First-principles data

With rev-vdW-DF2//r2SCAN+rVV10, we obtain for the etch step (*O)2SiF2 + F(g) → (*O)SiF3 + *O• (F• breaking the Si-O back bond, from the Si side) on α-quartz SiO2(0001) carrying 9.7 F per nm² (surface area of 1.44 nm² per cell) (remark: r2SCAN+rVV10 missed its lab check on barriers; semilocal DFT tends to lower or remove radicals' barriers) an activation barrier (from the adsorbed state) of 0.10 eV, a transition-state energy (relative to the separated reactants) of -0.37 eV and a reverse barrier of 0.45 eV.